DFT results

According to PBEsol+SOC, a (001) surface slab of MgY<sub>2</sub>Se<sub>3</sub> (about 9 Å thick (on the ordered crystal's own axes), with Dy for the outermost Y) has a work function of 2.34 eV.